We ran MS-B86bl on ErPdBi in F-43m and found that its net moment is 0.95 μB/atom.